* wurtz-stannite CdLi<sub>2</sub>S<sub>4</sub>Sn: r2SCAN+rVV10 bulk modulus 42 GPa